DFT results

According to r2SCAN ΔSCF on r2SCAN+rVV10 geometries, a surface Zn atom (bonded to 3 O, and to N of the adsorbate; 1.1 Å below the adsorbate-free surface's top heavy atom) beside the adsorbed product of the step O-H* + In(NMe2)3 → O-In(NMe2)2* + HNMe2 on hydroxylated w-ZnO(0001) with a bridging OH coverage of 5.6 nm⁻² (areal coverage of 0.92 per square nanometer) (remark: its lab check passed, but had no case like this; the slab has an unscreened polarization field; the product may have lower forms; less sure, as electrons probably drifted into a level that the hole pulls down) has a relaxation contribution to the Zn 2p3/2 chemical shift with respect to the substrate peak of 0.00 eV.